First-principles data

We ran HSE06 on r²SCAN geometries on an O atom (bonded to 2 In and 1 Ga; 2.66 Å from the defect) at interstitial H (charge +1; as a hydroxyl; nearest metals In at 2.5 Å, Zn at 2.6 Å, Zn at 2.8 Å, Ga at 2.9 Å and Zn at 3.2 Å) in amorphous InGaZnO4 of low density (5.53 g/cm³) (remark: such values missed their lab check; a learned potential made the glass) and found that its C_Q (e²qQ/h) of ¹⁷O is 4.99 MHz.